Relaxed structures from a DFT study of Mg substituting for Si at the coincidence interface of Si-terminated CoSi2(111) with Ta-terminated WC-type TaN(0001)

They can include metastable forms and reference structures, such as a clean host or a free molecule. Learned potentials proposed many of the starting structures, and made any amorphous part.

A periodic cell (Co35MgN36Si69Ta48), relaxed in r2SCAN with the first 45 atoms held:
189
Lattice="9.3964 3.255 0 -7.5171 6.51 0 -0.1639 0.9145 26.5371" pbc="T T T"
Si 1.687 0.742 0.128
Si -0.131 4.011 0.103
Si 3.576 4.045 0.129
Si 7.318 3.988 0.099
Si -3.946 4.058 0.101
Si -2.024 7.272 0.135
Si 1.707 7.274 0.096
N 1.868 2.199 21.622
N -0.972 2.737 21.575
N 6.531 3.838 21.599
N 3.727 4.382 21.619
N 0.939 4.903 21.608
N -1.88 5.462 21.583
N -4.708 6.033 21.604
N 5.61 6.568 21.572
N -2.832 8.194 21.626
N 2.803 7.103 21.67
N -0.011 7.632 21.677
N 1.852 9.805 21.669
Ta 0.573 3.221 23.025
Ta 5.259 4.99 23.018
Ta -3.072 6.56 23.031
Ta -2.212 3.837 23.082
Ta 8.086 4.396 23.073
Ta 2.438 5.461 23.113
Ta -0.325 5.97 23.085
Ta -5.94 7.055 23.11
Ta 4.397 7.661 23.074
Ta -1.253 8.77 23.114
Ta 3.425 2.756 23.169
Ta 1.547 8.18 23.328
Si 5.187 3.729 25.204
Si 1.699 3.808 25.207
Si 3.328 7.011 25.234
Si -0.369 7.232 25.238
Si -4.138 7.261 25.209
Si 1.672 10.322 25.232
Si -2.219 3.852 25.54
Co -0.35 2.758 25.626
Co -2.204 6.015 25.647
Co 5.301 6.028 25.629
Co -5.937 5.936 25.697
Co 1.456 6.027 25.702
Co -0.284 9.345 25.703
Co 3.421 2.764 26.134
Si -0.23 1.822 1.572
Si -2.097 5.09 1.58
Si 1.649 5.089 1.587
Si 5.408 5.096 1.576
Si -0.216 8.347 1.59
Si 3.533 8.334 1.584
Si 3.511 1.825 1.791
Co -3.988 3.998 2.347
Co -0.239 3.99 2.344
Co 7.279 4.005 2.342
Co 1.602 0.718 2.381
Co 3.524 4.035 2.379
Co -2.086 7.237 2.382
Co 1.646 7.25 2.352
Si -2.126 2.907 3.143
Si 1.622 2.91 3.149
Si 5.401 2.917 3.148
Si -0.224 6.146 3.15
Si -4.007 6.153 3.159
Si 3.516 6.189 3.16
Si 1.606 9.405 3.163
Si -4.065 3.972 4.667
Si -0.314 3.969 4.664
Si 3.451 3.98 4.684
Si 7.216 3.975 4.661
Si -5.957 7.22 4.681
Si -2.189 7.226 4.688
Si 1.571 7.226 4.673
Co -2.201 2.882 5.44
Co 1.556 2.882 5.431
Co 5.335 2.892 5.433
Co -4.083 6.135 5.447
Co -0.32 6.133 5.439
Co 3.444 6.145 5.454
Co 1.558 9.389 5.453
Si -0.333 1.794 6.206
Si 3.441 1.804 6.164
Si -2.208 5.047 6.21
Si 1.553 5.052 6.199
Si 5.31 5.051 6.227
Si -0.326 8.3 6.21
Si 3.43 8.303 6.223
Si -2.287 2.857 7.731
Si 1.458 2.879 7.717
Si 5.277 2.881 7.723
Si -4.143 6.107 7.735
Si -0.389 6.115 7.738
Si 3.377 6.091 7.748
Si 1.494 9.36 7.743
Co 3.369 1.825 8.441
Co -0.446 1.774 8.534
Co -2.279 5.001 8.528
Co 1.475 5.026 8.48
Co -0.386 8.29 8.517
Co 5.257 5.02 8.562
Co 3.359 8.245 8.554
Si -6.02 7.216 9.092
Si -2.298 7.206 9.184
Si -4.164 3.925 9.318
Si -0.412 3.931 9.289
Si 3.343 3.964 9.313
Si 1.45 7.171 9.327
Si 7.105 3.912 9.357
Si 3.297 1.84 10.7
Si -0.444 1.762 10.798
Si -2.333 4.925 10.783
Si 5.184 4.964 10.826
Si -0.449 8.23 10.768
Si 3.275 8.206 10.809
Mg 1.403 4.97 10.952
Co -6.064 7.147 11.29
Co -2.429 7.164 11.423
Co 5.267 7.129 11.75
Co 7.019 3.791 11.815
Co 3.397 3.99 11.938
Co -0.494 3.77 12.042
Co 1.27 7.256 11.975
Si -0.723 6.065 12.095
Si -2.341 2.656 12.186
Si 5.094 2.729 12.179
Si -4.336 6.111 12.216
Si 3.363 6.231 12.243
Si 1.579 2.593 12.289
Si 1.574 9.47 12.26
Ta 5.336 4.948 14.147
Ta 8.145 4.415 14.3
Ta -5.938 7.123 14.267
Ta 4.431 7.671 14.327
Ta -1.173 8.714 14.327
Ta 3.455 2.779 14.35
Ta -2.171 3.941 14.366
Ta 2.484 5.448 14.409
Ta -3.038 6.613 14.35
Ta 1.626 8.158 14.436
Ta 0.611 3.348 14.452
Ta -0.223 5.998 14.452
N 1.895 2.221 15.819
N -0.946 2.782 15.838
N 6.597 3.858 15.75
N 3.784 4.381 15.791
N -4.669 6.042 15.784
N 5.648 6.567 15.767
N 2.857 7.091 15.85
N -2.777 8.212 15.817
N 1.893 9.834 15.805
N 0.964 4.925 15.919
N -1.853 5.499 15.863
N 0.044 7.654 15.883
Ta 8.15 4.396 17.25
Ta 5.337 4.935 17.218
Ta 3.463 2.763 17.262
Ta 0.635 3.299 17.296
Ta -2.19 3.85 17.263
Ta 2.528 5.477 17.293
Ta -0.299 6.027 17.311
Ta -3.121 6.572 17.263
Ta -5.939 7.107 17.252
Ta 4.398 7.652 17.254
Ta 1.585 8.197 17.301
Ta -1.236 8.739 17.264
N 1.888 2.211 18.723
N -0.947 2.754 18.717
N 6.576 3.85 18.702
N 3.765 4.387 18.714
N 0.948 4.932 18.74
N -1.877 5.476 18.723
N -4.698 6.021 18.709
N 5.634 6.56 18.699
N 2.823 7.107 18.742
N 0.008 7.653 18.748
N -2.813 8.195 18.721
N 1.88 9.816 18.73
Ta 5.313 4.929 20.147
Ta 3.439 2.759 20.185
Ta 0.622 3.295 20.168
Ta -2.202 3.843 20.156
Ta 8.129 4.377 20.17
Ta 2.502 5.474 20.193
Ta -0.312 6.015 20.191
Ta -3.138 6.562 20.162
Ta -5.961 7.098 20.182
Ta 4.374 7.651 20.171
Ta 1.559 8.185 20.236
Ta -1.26 8.726 20.186

A periodic cell (Co35MgN36Si69Ta48), relaxed in r2SCAN with the first 45 atoms held:
189
Lattice="9.3964 3.255 0 -7.5171 6.51 0 -0.1639 0.9145 26.5371" pbc="T T T"
Si 1.687 0.742 0.128
Si -0.131 4.011 0.103
Si 3.576 4.045 0.129
Si 7.318 3.988 0.099
Si -3.946 4.058 0.101
Si -2.024 7.272 0.135
Si 1.707 7.274 0.096
N 1.868 2.199 21.622
N -0.972 2.737 21.575
N 6.531 3.838 21.599
N 3.727 4.382 21.619
N 0.939 4.903 21.608
N -1.88 5.462 21.583
N -4.708 6.033 21.604
N 5.61 6.568 21.572
N -2.832 8.194 21.626
N 2.803 7.103 21.67
N -0.011 7.632 21.677
N 1.852 9.805 21.669
Ta 0.573 3.221 23.025
Ta 5.259 4.99 23.018
Ta -3.072 6.56 23.031
Ta -2.212 3.837 23.082
Ta 8.086 4.396 23.073
Ta 2.438 5.461 23.113
Ta -0.325 5.97 23.085
Ta -5.94 7.055 23.11
Ta 4.397 7.661 23.074
Ta -1.253 8.77 23.114
Ta 3.425 2.756 23.169
Ta 1.547 8.18 23.328
Si 5.187 3.729 25.204
Si 1.699 3.808 25.207
Si 3.328 7.011 25.234
Si -0.369 7.232 25.238
Si -4.138 7.261 25.209
Si 1.672 10.322 25.232
Si -2.219 3.852 25.54
Co -0.35 2.758 25.626
Co -2.204 6.015 25.647
Co 5.301 6.028 25.629
Co -5.937 5.936 25.697
Co 1.456 6.027 25.702
Co -0.284 9.345 25.703
Co 3.421 2.764 26.134
Si -0.162 1.76 1.572
Si -2.019 5.027 1.58
Si 1.72 5.03 1.586
Si 5.48 5.035 1.574
Si -0.143 8.284 1.584
Si 3.598 8.278 1.584
Si 3.612 1.736 1.794
Co -3.914 3.934 2.341
Co -0.144 3.916 2.343
Co 7.361 3.929 2.341
Co 3.616 3.958 2.372
Co -5.83 7.161 2.383
Co -1.982 7.158 2.395
Co 1.73 7.181 2.359
Si -2.033 2.838 3.107
Si 1.735 2.831 3.163
Si 5.502 2.829 3.163
Si -3.904 6.075 3.157
Si -0.117 6.058 3.179
Si 3.615 6.104 3.162
Si 1.706 9.323 3.167
Si -3.906 3.833 4.658
Si -0.109 3.828 4.652
Si 3.647 3.823 4.679
Si 7.378 3.811 4.653
Si -5.77 7.075 4.681
Si -1.982 7.062 4.698
Si 1.753 7.078 4.675
Co -2.018 2.734 5.373
Co -3.883 6.003 5.444
Co 1.795 2.735 5.456
Co 5.515 2.712 5.458
Co -0.091 5.966 5.484
Co 3.62 5.97 5.469
Co 1.741 9.227 5.471
Si -0.127 1.663 6.078
Si -2.002 4.878 6.161
Si 5.513 4.883 6.196
Si -0.129 8.122 6.237
Si 3.643 8.134 6.196
Si 3.659 1.623 6.272
Si 1.776 4.867 6.28
Si -2.012 2.573 7.654
Si 1.828 2.619 7.735
Si 5.529 2.651 7.726
Si -3.858 5.872 7.721
Si 3.631 5.825 7.776
Si -0.082 5.879 7.772
Si 1.778 9.01 7.758
Co -0.103 1.454 8.322
Co -2.01 4.711 8.446
Co 5.543 4.805 8.516
Co -0.138 8.026 8.532
Co 3.694 7.959 8.504
Co -3.818 8.029 8.631
Co 1.777 4.739 8.683
Si -0.162 3.605 8.977
Si -5.735 6.919 9.061
Si 7.49 3.697 9.249
Si -1.956 6.771 9.193
Si -3.8 3.676 9.338
Si 3.728 3.687 9.361
Si 1.77 6.984 9.416
Si -0.003 1.444 10.582
Mg -1.792 8.783 10.618
Si 3.795 8.043 10.74
Si -1.773 4.744 10.753
Si 5.723 4.856 10.8
Si 2.166 4.869 10.891
Co 0.26 3.635 11.11
Co -5.482 7.04 11.26
Co 7.544 3.736 11.695
Co -3.534 3.626 11.819
Co 3.928 3.761 11.862
Co 2.087 7.021 11.886
Si 1.865 2.583 12.197
Si -1.489 2.653 12.198
Si 0.283 5.49 12.207
Si -3.907 5.713 12.245
Si 3.952 5.936 12.238
Co -1.758 6.568 12.184
Si 2.133 9.377 12.203
Si -3.561 7.999 12.278
Si 0.065 7.958 12.251
Ta 0.521 3.392 14.284
Ta -2.258 3.957 14.32
Ta 8.124 4.396 14.337
Ta 5.321 4.966 14.275
Ta 2.424 5.514 14.325
Ta -5.935 7.159 14.273
Ta 4.353 7.674 14.294
Ta -1.299 8.809 14.296
Ta 3.391 2.863 14.396
Ta 1.552 8.22 14.436
Ta -0.393 6.135 14.48
Ta -3.155 6.665 14.49
N 1.826 2.269 15.795
N -0.994 2.808 15.777
N 6.56 3.894 15.803
N 3.737 4.462 15.807
N 0.893 4.973 15.829
N -4.74 6.05 15.824
N 5.607 6.609 15.78
N 2.782 7.12 15.826
N 1.875 9.857 15.816
N -1.915 5.527 15.886
N -0.034 7.728 15.873
N -2.857 8.268 15.858
Ta 0.591 3.335 17.248
Ta 5.296 4.971 17.24
Ta 3.409 2.806 17.275
Ta -2.224 3.878 17.256
Ta 8.117 4.426 17.253
Ta 2.475 5.508 17.266
Ta -0.342 6.055 17.304
Ta -3.167 6.598 17.3
Ta -5.984 7.137 17.258
Ta 4.352 7.676 17.254
Ta 1.54 8.224 17.3
Ta -1.282 8.777 17.277
N 1.851 2.238 18.715
N -0.969 2.779 18.705
N 6.551 3.872 18.709
N 3.728 4.416 18.716
N 0.917 4.95 18.721
N -1.904 5.492 18.729
N -4.732 6.038 18.718
N 5.607 6.583 18.703
N 2.792 7.125 18.734
N -0.021 7.673 18.748
N -2.845 8.221 18.731
N 1.854 9.835 18.733
Ta 3.42 2.771 20.188
Ta 0.605 3.308 20.158
Ta -2.216 3.853 20.155
Ta 8.115 4.39 20.17
Ta 5.296 4.94 20.152
Ta 2.484 5.486 20.187
Ta -0.326 6.025 20.189
Ta -3.154 6.573 20.171
Ta -5.978 7.109 20.184
Ta 4.358 7.66 20.173
Ta 1.544 8.195 20.235
Ta -1.275 8.737 20.191

A periodic cell (Co35MgN36Si69Ta48), relaxed in r2SCAN with the first 45 atoms held:
189
Lattice="9.3964 3.255 0 -7.5171 6.51 0 -0.1639 0.9145 26.5371" pbc="T T T"
Si 1.687 0.742 0.128
Si -0.131 4.011 0.103
Si 3.576 4.045 0.129
Si 7.318 3.988 0.099
Si -3.946 4.058 0.101
Si -2.024 7.272 0.135
Si 1.707 7.274 0.096
N 1.868 2.199 21.622
N -0.972 2.737 21.575
N 6.531 3.838 21.599
N 3.727 4.382 21.619
N 0.939 4.903 21.608
N -1.88 5.462 21.583
N -4.708 6.033 21.604
N 5.61 6.568 21.572
N -2.832 8.194 21.626
N 2.803 7.103 21.67
N -0.011 7.632 21.677
N 1.852 9.805 21.669
Ta 0.573 3.221 23.025
Ta 5.259 4.99 23.018
Ta -3.072 6.56 23.031
Ta -2.212 3.837 23.082
Ta 8.086 4.396 23.073
Ta 2.438 5.461 23.113
Ta -0.325 5.97 23.085
Ta -5.94 7.055 23.11
Ta 4.397 7.661 23.074
Ta -1.253 8.77 23.114
Ta 3.425 2.756 23.169
Ta 1.547 8.18 23.328
Si 5.187 3.729 25.204
Si 1.699 3.808 25.207
Si 3.328 7.011 25.234
Si -0.369 7.232 25.238
Si -4.138 7.261 25.209
Si 1.672 10.322 25.232
Si -2.219 3.852 25.54
Co -0.35 2.758 25.626
Co -2.204 6.015 25.647
Co 5.301 6.028 25.629
Co -5.937 5.936 25.697
Co 1.456 6.027 25.702
Co -0.284 9.345 25.703
Co 3.421 2.764 26.134
Si -0.185 1.831 1.572
Si -5.816 5.089 1.581
Si -2.046 5.1 1.577
Si 1.693 5.097 1.584
Si 5.453 5.107 1.571
Si -0.171 8.359 1.586
Si 3.579 1.835 1.792
Co -3.93 4.014 2.339
Co -0.182 3.999 2.346
Co 7.327 4.02 2.344
Co 1.699 7.262 2.344
Co 1.664 0.731 2.373
Co 3.579 4.044 2.377
Co -2.02 7.25 2.385
Si -2.063 2.926 3.147
Si 3.584 6.205 3.137
Si 1.668 9.422 3.144
Si 1.689 2.92 3.152
Si 5.464 2.931 3.164
Si -3.935 6.17 3.152
Si -0.157 6.157 3.154
Si -3.945 4.005 4.654
Si -0.185 3.994 4.664
Si 3.568 3.993 4.679
Si 7.311 4.007 4.665
Si -5.829 7.248 4.674
Si 1.685 7.248 4.659
Si -2.056 7.256 4.687
Co -2.076 2.928 5.444
Co 1.698 2.901 5.44
Co -3.933 6.179 5.437
Co -0.185 6.16 5.448
Co 3.572 6.157 5.417
Co 1.67 9.421 5.424
Co 5.436 2.913 5.465
Si 3.568 8.334 6.125
Si -0.202 1.829 6.177
Si 3.57 1.824 6.243
Si -2.062 5.087 6.236
Si 1.695 5.074 6.2
Si 5.451 5.087 6.222
Si -0.201 8.332 6.207
Si -2.11 2.939 7.737
Si 1.678 2.903 7.715
Si 5.431 2.919 7.749
Si 3.562 6.105 7.702
Si -3.904 6.172 7.713
Si -0.192 6.152 7.739
Si 1.649 9.402 7.698
Co 3.618 8.276 8.382
Co -0.251 1.854 8.482
Co 1.683 5.034 8.516
Co -0.225 8.329 8.518
Co 3.56 1.822 8.613
Co -2.069 5.096 8.585
Co 5.432 5.079 8.555
Si -5.898 7.181 8.98
Si 1.714 7.247 9.138
Si -3.909 3.985 9.324
Si -0.204 4.019 9.332
Si 3.566 4.011 9.343
Si 7.313 3.983 9.311
Si -2.056 7.245 9.357
Si 3.684 8.321 10.645
Si -0.182 1.914 10.732
Si 3.692 1.887 10.844
Si 1.705 5.022 10.769
Si 5.459 5.104 10.816
Si -0.187 8.342 10.775
Si -2.043 5.116 10.852
Co -5.703 7.355 11.127
Co 1.829 7.199 11.349
Co 7.196 3.921 11.728
Co -0.183 4.108 11.808
Co 3.554 4.087 11.824
Co -3.781 3.952 11.871
Co -2.096 7.193 11.952
Si 0.012 6.367 12.09
Mg 1.87 9.505 12.111
Si 1.709 2.78 12.227
Si 5.335 2.922 12.203
Si 3.65 6.288 12.151
Si -1.917 2.731 12.257
Si -4.223 6.186 12.251
Ta 5.331 4.947 14.136
Ta 3.448 2.798 14.302
Ta 2.461 5.463 14.303
Ta -5.94 7.13 14.319
Ta 4.387 7.681 14.322
Ta 0.552 3.312 14.407
Ta -2.208 3.905 14.419
Ta 8.142 4.364 14.363
Ta -0.381 5.981 14.445
Ta -3.095 6.585 14.446
Ta 1.55 8.132 14.402
Ta -1.187 8.685 14.371
N 3.748 4.393 15.747
N 1.875 2.231 15.805
N 6.566 3.85 15.777
N -4.713 6.027 15.824
N 5.606 6.563 15.784
N 2.808 7.08 15.82
N -2.815 8.203 15.845
N 1.876 9.801 15.823
N -0.975 2.754 15.851
N 0.923 4.918 15.867
N -1.908 5.481 15.918
N 0.001 7.629 15.877
Ta 5.306 4.93 17.216
Ta 3.436 2.764 17.252
Ta 0.613 3.297 17.281
Ta -2.217 3.837 17.284
Ta 8.128 4.384 17.266
Ta 2.495 5.469 17.258
Ta -0.323 6.012 17.311
Ta -3.154 6.566 17.297
Ta -5.967 7.101 17.264
Ta 4.363 7.639 17.257
Ta 1.557 8.183 17.292
Ta -1.265 8.734 17.277
N 1.871 2.212 18.72
N -0.96 2.749 18.722
N 6.556 3.845 18.707
N 3.743 4.386 18.705
N 0.933 4.926 18.729
N -1.893 5.469 18.735
N -4.722 6.013 18.721
N 5.611 6.552 18.704
N 2.802 7.097 18.734
N -0.009 7.645 18.748
N -2.835 8.195 18.728
N 1.863 9.805 18.735
Ta 5.3 4.925 20.147
Ta 3.428 2.758 20.183
Ta 0.614 3.293 20.165
Ta -2.212 3.839 20.162
Ta 8.12 4.374 20.174
Ta 2.492 5.471 20.185
Ta -0.32 6.011 20.191
Ta -3.149 6.56 20.171
Ta -5.972 7.096 20.186
Ta 4.362 7.646 20.173
Ta 1.55 8.181 20.235
Ta -1.269 8.723 20.19

A slab (Co35MgN36Si69Ta48), relaxed in r2SCAN with the first 45 atoms held:
189
Lattice="9.3964 3.255 0 -7.5171 6.51 0 0 0 37.41" pbc="T T F"
N -0.974 2.744 13.722
N -3.788 3.32 13.722
N 6.529 3.841 13.749
N 0.934 4.908 13.749
N -1.882 5.469 13.722
N -4.71 6.039 13.749
N -0.03 0.044 13.817
N 4.682 1.687 13.768
N 1.865 2.205 13.768
N 3.722 4.386 13.768
N 2.799 7.108 13.817
N -0.016 7.635 13.817
Ta -1.312 1.146 15.223
Ta 0.571 3.227 15.17
Ta -2.215 3.844 15.227
Ta -5.002 4.412 15.223
Ta 5.255 4.995 15.17
Ta -0.329 5.974 15.223
Ta -3.073 6.565 15.17
Ta 1.574 0.55 15.258
Ta 6.261 2.263 15.258
Ta 3.423 2.759 15.314
Ta 2.434 5.465 15.258
Ta 1.544 8.184 15.473
Si -0.207 0.553 17.38
Si 5.188 3.728 17.352
Si 1.702 3.803 17.352
Si 3.328 7.006 17.38
Si -0.368 7.228 17.38
Si -4.138 7.257 17.352
Si -2.215 3.844 17.686
Co -0.345 2.753 17.779
Co 7.234 2.831 17.846
Co -5.937 5.933 17.846
Co -2.204 6.009 17.779
Co 1.456 6.023 17.846
Co 5.302 6.026 17.779
Co 3.423 2.759 18.279
Si 1.526 1.652 18.813
Si -0.294 4.922 18.784
Si 7.155 4.897 18.784
Si -4.108 4.968 18.784
Si 3.413 4.956 18.813
Si -2.187 8.18 18.813
Si 1.544 8.184 18.778
Ta 1.543 0.589 6.506
Ta -1.275 1.131 6.505
Ta 6.243 2.217 6.506
Ta 3.423 2.76 6.504
Ta 0.605 3.302 6.502
Ta -2.215 3.845 6.5
Ta -5.035 4.388 6.505
Ta 5.302 4.929 6.502
Ta 2.483 5.473 6.506
Ta -0.335 6.016 6.505
Ta -3.155 6.558 6.502
Ta 1.544 8.185 6.511
N -0.022 0.045 7.984
N 4.677 1.676 7.979
N 1.858 2.216 7.979
N -0.962 2.758 7.976
N -3.782 3.303 7.976
N 6.555 3.844 7.98
N 3.735 4.387 7.979
N 0.918 4.93 7.98
N -1.901 5.473 7.976
N -4.721 6.015 7.98
N 2.795 7.101 7.984
N -0.02 7.643 7.984
Ta 1.543 0.589 9.412
Ta -1.275 1.13 9.409
Ta 6.243 2.216 9.412
Ta 3.423 2.759 9.409
Ta 0.605 3.301 9.405
Ta -2.215 3.844 9.4
Ta -5.036 4.388 9.409
Ta 5.301 4.929 9.405
Ta 2.483 5.473 9.412
Ta -0.334 6.016 9.409
Ta -3.154 6.558 9.405
Ta 1.544 8.184 9.424
N -0.024 0.041 10.88
N 4.678 1.679 10.866
N 1.86 2.213 10.866
N -0.964 2.755 10.857
N -3.784 3.306 10.857
N 6.554 3.842 10.863
N 3.732 4.386 10.866
N 0.92 4.93 10.862
N -1.896 5.473 10.857
N -4.722 6.017 10.862
N 2.793 7.104 10.88
N -0.017 7.643 10.88
Ta 1.541 0.589 12.331
Ta -1.28 1.123 12.32
Ta 6.244 2.214 12.331
Ta 3.423 2.759 12.331
Ta 0.607 3.297 12.304
Ta -2.215 3.844 12.299
Ta -5.039 4.396 12.32
Ta 5.297 4.929 12.304
Ta 2.485 5.475 12.331
Ta -0.325 6.014 12.321
Ta -3.152 6.562 12.304
Ta 1.544 8.184 12.376
Si -0.34 2.749 20.259
Si 7.189 2.762 20.268
Si -5.973 6.006 20.267
Si -2.203 6.014 20.258
Si 1.538 6.017 20.268
Si 5.297 6.022 20.259
Si 3.424 2.758 20.471
Co -4.088 4.932 21.031
Co -0.335 4.921 21.031
Co 7.175 4.932 21.03
Co 1.544 8.183 21.039
Co 1.509 1.652 21.071
Co 3.423 4.968 21.072
Co -2.179 8.162 21.071
Si -0.364 0.577 21.847
Si -2.215 3.842 21.833
Si 1.536 3.845 21.846
Si 5.309 3.847 21.846
Si -4.092 7.089 21.846
Si -0.312 7.079 21.848
Si 3.427 7.127 21.847
Si 1.538 1.672 23.378
Si -4.092 4.929 23.35
Si -0.333 4.926 23.351
Si 3.428 4.935 23.379
Si 7.181 4.927 23.35
Si -2.209 8.176 23.378
Si 1.545 8.183 23.362
Co -0.342 0.584 24.14
Co -2.214 3.841 24.119
Co 1.548 3.846 24.137
Co 5.306 3.837 24.137
Co -4.097 7.097 24.137
Co -0.327 7.091 24.14
Co 3.426 7.106 24.141
Si -0.337 2.758 24.872
Si 3.424 2.756 24.891
Si 7.182 2.751 24.897
Si -5.975 6.014 24.897
Si -2.214 6.008 24.872
Si 1.549 6.013 24.897
Si 5.306 6.011 24.874
Si -0.33 0.577 26.444
Si -2.214 3.838 26.423
Si 1.551 3.846 26.44
Si 5.309 3.83 26.44
Si -4.1 7.096 26.439
Si -0.329 7.1 26.444
Si 3.418 7.095 26.445
Co -0.325 2.752 27.169
Co 3.425 2.754 27.195
Co 7.191 2.754 27.209
Co -5.972 6.003 27.209
Co -2.215 6.016 27.169
Co 1.542 6.013 27.209
Co 5.299 6 27.171
Si -4.08 4.912 27.947
Si -0.347 4.917 27.947
Si 7.188 4.936 27.947
Si 1.55 1.664 27.977
Si 3.419 4.922 27.979
Si -2.21 8.182 27.975
Si 1.547 8.176 27.997
Si -0.299 2.732 29.482
Si 3.425 2.755 29.496
Si 7.197 2.786 29.514
Si -5.95 5.977 29.514
Si 1.507 6.002 29.514
Si 5.267 5.987 29.483
Si -2.213 6.052 29.482
Co -4.061 4.897 30.219
Co -0.372 4.907 30.218
Co 7.192 4.959 30.217
Co 1.587 1.626 30.259
Co 3.368 4.908 30.262
Co -2.199 8.233 30.259
Co 1.545 8.176 30.29
Si -0.333 0.604 30.916
Si 1.496 3.815 30.911
Si 5.31 3.89 30.911
Si -4.049 7.059 30.91
Si -0.355 7.075 30.914
Si 3.449 7.083 30.916
Mg -2.212 3.833 31.634

A slab (Co35MgN36Si69Ta48), relaxed in r2SCAN with the first 45 atoms held:
189
Lattice="9.3964 3.255 0 -7.5171 6.51 0 0 0 37.41" pbc="T T F"
N -0.974 2.744 13.722
N -3.788 3.32 13.722
N 6.529 3.841 13.749
N 0.934 4.908 13.749
N -1.882 5.469 13.722
N -4.71 6.039 13.749
N -0.03 0.044 13.817
N 4.682 1.687 13.768
N 1.865 2.205 13.768
N 3.722 4.386 13.768
N 2.799 7.108 13.817
N -0.016 7.635 13.817
Ta -1.312 1.146 15.223
Ta 0.571 3.227 15.17
Ta -2.215 3.844 15.227
Ta -5.002 4.412 15.223
Ta 5.255 4.995 15.17
Ta -0.329 5.974 15.223
Ta -3.073 6.565 15.17
Ta 1.574 0.55 15.258
Ta 6.261 2.263 15.258
Ta 3.423 2.759 15.314
Ta 2.434 5.465 15.258
Ta 1.544 8.184 15.473
Si -0.207 0.553 17.38
Si 5.188 3.728 17.352
Si 1.702 3.803 17.352
Si 3.328 7.006 17.38
Si -0.368 7.228 17.38
Si -4.138 7.257 17.352
Si -2.215 3.844 17.686
Co -0.345 2.753 17.779
Co 7.234 2.831 17.846
Co -5.937 5.933 17.846
Co -2.204 6.009 17.779
Co 1.456 6.023 17.846
Co 5.302 6.026 17.779
Co 3.423 2.759 18.279
Si 1.526 1.652 18.813
Si -0.294 4.922 18.784
Si 7.155 4.897 18.784
Si -4.108 4.968 18.784
Si 3.413 4.956 18.813
Si -2.187 8.18 18.813
Si 1.544 8.184 18.778
Ta 1.543 0.589 6.504
Ta -1.275 1.131 6.503
Ta 6.243 2.217 6.504
Ta 3.423 2.76 6.502
Ta 0.605 3.303 6.5
Ta -2.215 3.845 6.497
Ta -5.035 4.388 6.502
Ta 5.302 4.929 6.5
Ta 2.483 5.473 6.504
Ta -0.335 6.016 6.503
Ta -3.155 6.558 6.5
Ta 1.544 8.185 6.509
N -0.022 0.045 7.982
N 4.677 1.676 7.978
N 1.858 2.216 7.978
N -0.962 2.758 7.974
N -3.782 3.303 7.974
N 6.555 3.844 7.978
N 3.735 4.387 7.978
N 0.918 4.93 7.978
N -1.9 5.473 7.974
N -4.721 6.016 7.978
N 2.795 7.101 7.982
N -0.02 7.643 7.982
Ta 1.543 0.589 9.41
Ta -1.275 1.13 9.407
Ta 6.243 2.216 9.41
Ta 3.423 2.759 9.408
Ta 0.605 3.301 9.403
Ta -2.215 3.844 9.399
Ta -5.036 4.388 9.407
Ta 5.301 4.929 9.403
Ta 2.483 5.473 9.41
Ta -0.334 6.016 9.407
Ta -3.154 6.558 9.403
Ta 1.544 8.184 9.422
N -0.024 0.041 10.879
N 4.677 1.679 10.865
N 1.86 2.214 10.865
N -0.964 2.755 10.856
N -3.784 3.306 10.856
N 6.554 3.842 10.861
N 3.732 4.386 10.865
N 0.92 4.93 10.861
N -1.896 5.473 10.856
N -4.722 6.017 10.861
N 2.793 7.104 10.879
N -0.017 7.643 10.879
Ta 1.541 0.589 12.33
Ta -1.28 1.123 12.32
Ta 6.244 2.214 12.33
Ta 3.423 2.759 12.33
Ta 0.607 3.297 12.303
Ta -2.215 3.844 12.298
Ta -5.039 4.396 12.32
Ta 5.297 4.929 12.303
Ta 2.485 5.475 12.33
Ta -0.325 6.014 12.32
Ta -3.152 6.562 12.303
Ta 1.544 8.184 12.375
Si -0.34 2.75 20.259
Si 7.191 2.763 20.268
Si -5.972 6.005 20.269
Si -2.203 6.015 20.259
Si 1.538 6.016 20.269
Si 5.297 6.023 20.259
Si 3.427 2.759 20.472
Co -4.086 4.93 21.032
Co -0.337 4.922 21.032
Co 7.175 4.935 21.031
Co 1.544 8.181 21.037
Co 1.51 1.653 21.067
Co 3.425 4.969 21.07
Co -2.176 8.164 21.071
Si -0.362 0.576 21.841
Si -2.215 3.844 21.835
Si 1.537 3.846 21.841
Si 5.311 3.848 21.846
Si -4.091 7.09 21.842
Si 3.427 7.126 21.846
Si -0.311 7.08 21.853
Si 1.541 1.671 23.374
Si -4.094 4.928 23.352
Si -0.334 4.927 23.355
Si 3.429 4.932 23.377
Si 7.181 4.935 23.353
Si -2.207 8.18 23.38
Si 1.546 8.182 23.361
Co -0.344 0.587 24.126
Co -2.215 3.848 24.132
Co 1.548 3.843 24.125
Co 5.312 3.841 24.138
Co -4.093 7.094 24.125
Co -0.327 7.091 24.148
Co 3.425 7.1 24.139
Si -0.331 2.757 24.878
Si 3.424 2.752 24.887
Si 7.189 2.752 24.901
Si -5.977 6.018 24.884
Si -2.217 6.017 24.896
Si 1.547 6.003 24.9
Si 5.305 6.012 24.888
Si -0.353 0.573 26.437
Si -2.254 3.863 26.432
Si 1.542 3.857 26.435
Si 5.337 3.862 26.433
Si -4.08 7.09 26.435
Si 3.425 7.055 26.436
Si -0.333 7.092 26.455
Co 7.169 2.744 27.212
Co -0.423 2.801 27.171
Co 3.506 2.803 27.179
Co -5.974 5.915 27.175
Co -2.205 6.005 27.208
Co 1.547 6.02 27.211
Co 5.303 6.009 27.204
Mg 1.543 1.67 28.047
Si -4.088 4.927 27.994
Si -0.325 4.925 27.994
Si 3.419 4.925 28
Si 7.181 4.913 27.995
Si -2.219 8.168 28.003
Si 1.538 8.183 27.998
Si 7.172 2.745 29.516
Si -0.363 2.763 29.544
Si 3.444 2.773 29.547
Si -5.971 5.985 29.545
Si -2.207 6.009 29.513
Si 1.54 6.02 29.514
Si 5.3 6.009 29.51
Co -4.073 4.917 30.285
Co -0.329 4.93 30.285
Co 3.417 4.947 30.292
Co 7.163 4.907 30.286
Co -2.215 8.166 30.296
Co 1.532 8.183 30.29
Co 1.541 1.67 30.494
Si -2.206 3.831 30.934
Si 5.288 3.833 30.94
Si 3.423 7.109 30.939
Si -0.353 0.58 30.956
Si 1.547 3.856 30.955
Si -4.088 7.081 30.957
Si -0.336 7.092 30.95
